Computed values

[LAK + Boltzmann transport with a constant mean free path] hexagonal LiCo6Ge6 in P6/mmm, structure optimized with r2SCAN (remark: not checked against measurements): transverse orbital magnetoresistance Δρ/ρ (averaged over three axes, with field times mean free path at 100 T nm) = 2.6 %, transverse orbital magnetoresistance Δρ/ρ (averaged over three axes, with field times mean free path at 1000 T nm) = 44 %, longitudinal orbital magnetoresistance Δρ/ρ (averaged over three axes, with field times mean free path at 100 T nm) = 1.5 %, longitudinal orbital magnetoresistance Δρ/ρ (averaged over three axes, with field times mean free path at 1000 T nm) = 26 %
[r2SCAN + spin-orbit coupling + Boltzmann transport with a constant mean free path] orthorhombic NbNiP in Pnma, r2SCAN cell and atomic positions, with c > a > b (remark: not checked against measurements): transverse orbital magnetoresistance Δρ/ρ (averaged over three axes, with field times mean free path at 100 T nm) = 7.3 %, transverse orbital magnetoresistance Δρ/ρ (averaged over three axes, with field times mean free path at 1000 T nm) = 190 %, longitudinal orbital magnetoresistance Δρ/ρ (averaged over three axes, with field times mean free path at 100 T nm) = 3.3 %, longitudinal orbital magnetoresistance Δρ/ρ (averaged over three axes, with field times mean free path at 1000 T nm) = 34 %
[r2SCAN + Boltzmann transport with a constant mean free path] orthorhombic NaAuSn in Pnma, r2SCAN cell and atomic positions, with c > a > b (remark: not checked against measurements): transverse orbital magnetoresistance Δρ/ρ (averaged over three axes, with field times mean free path at 100 T nm) = 1.3 %, transverse orbital magnetoresistance Δρ/ρ (averaged over three axes, with field times mean free path at 1000 T nm) = 37 %, longitudinal orbital magnetoresistance Δρ/ρ (averaged over three axes, with field times mean free path at 100 T nm) = 0.60 %, longitudinal orbital magnetoresistance Δρ/ρ (averaged over three axes, with field times mean free path at 1000 T nm) = 11 %
[LAK + Boltzmann transport with a constant mean free path] hexagonal Lu3Ni8Al in P6_3/mmc, structure optimized with r2SCAN (remark: not checked against measurements): transverse orbital magnetoresistance Δρ/ρ (averaged over three axes, with field times mean free path at 100 T nm) = 4.5 %, transverse orbital magnetoresistance Δρ/ρ (averaged over three axes, with field times mean free path at 1000 T nm) = 83 %, longitudinal orbital magnetoresistance Δρ/ρ (averaged over three axes, with field times mean free path at 100 T nm) = 2.1 %, longitudinal orbital magnetoresistance Δρ/ρ (averaged over three axes, with field times mean free path at 1000 T nm) = 25 %